Computed values

Crystal  System  Functional  Remark  Valence band maximum below the vacuum level [eV]
SnSSe  ultrathin sheet  HSE06@PBE  doubtful  6.9
ZrSn2PtSe8  ultrathin sheet, +2.25% in-plane biaxial strain  PBE  -  6.0
ordered In0.5Ga0.5S  ultrathin sheet, lattice parameters set to InGaSe2 values  rSCAN  doubtful  6.4
ordered Sn0.75Ge0.25S2  ultrathin sheet, +1% uniaxial strain along the shortest lattice vector  HSE06  -  7.3
molybdenum diselenide (MoSe2)  ultrathin sheet, -1% in-plane biaxial strain  revPBE  -  5.3
indium(I) iodide (InI)  ultrathin sheet  PBE  -  4.6
ordered W0.5Mo0.5Te2  ultrathin sheet  LAK  -  4.7
GeBiSbS4  ultrathin sheet  HSE06  doubtful  6.5
ZrSSe  ultrathin sheet  PBEsol  doubtful  5.7
tellurium monoiodide (TeI)  ultrathin sheet, +0.75% in-plane biaxial strain  PBE+D3  -  5.1
GaGe2SbS5  ultrathin sheet  PBE  doubtful  5.2
In4Ga2Se5S  ultrathin sheet, +0.75% in-plane biaxial strain  PBE+D3  doubtful  5.7
gallium(II) telluride (GaTe)  ultrathin sheet  HSE06  -  5.7
ordered W0.5Mo0.5Se1.5Te0.5  ultrathin sheet  optB88-vdW  doubtful  5.7
Bi2ScIn3Sb2Te12  ultrathin sheet, +3% in-plane biaxial strain  RPBE  -  5.2
bismuth(III) sulfide (Bi2S3)  ultrathin sheet, +1.2% in-plane biaxial strain  PBEsol  -  6.4
In2GaSe2S  ultrathin sheet, ε = +1.5% along the shortest lattice translation, zero transverse strain  HSE06@PBE  -  6.5
ordered MoS0.5Se1.5  ultrathin sheet, uniaxial strain of -1% in the sheet plane, transverse to the shortest primitive vector  PBE  doubtful  5.3
ScInNb2S4Se4  ultrathin sheet, +1% in-plane biaxial strain  r2SCAN  doubtful  5.7
antimony triiodide (SbI3)  ultrathin sheet  r2SCAN  -  6.4
BiSb5Te9  ultrathin sheet, uniaxial strain of +2% in the sheet plane, transverse to the shortest primitive vector  revPBE  -  5.0
lead(II) chloride (PbCl2)  ultrathin sheet, ε = +1% along the shortest lattice translation, zero transverse strain  RPBE  -  7.4
ordered HfS1.5Se0.5  ultrathin sheet, uniaxial strain of +3% in the sheet plane, transverse to the shortest primitive vector  HSE06@PBE  -  6.5
PbSn3O4  ultrathin sheet  PBE  doubtful  4.7
CdI2  sheet  PBEsol  -  6.3
GeSc2Se2Te2  ultrathin sheet  PW91  doubtful  5.4
BiSbSe2Te  ultrathin sheet, +2% uniaxial strain along the shortest lattice vector  RPBE  -  5.3
ordered Sn0.5Ge0.5Se1.25S0.75  ultrathin sheet, -2.4% in-plane biaxial strain  PBEsol  doubtful  5.7
magnesia (MgO)  ultrathin sheet  PBEsol  -  5.0
germanium monosulfide (GeS)  ultrathin sheet  r2SCAN  -  5.3
Bi2Te3  sheet  PBEsol  -  5.4
Hf2TiS5Se  ultrathin sheet  WC  -  6.0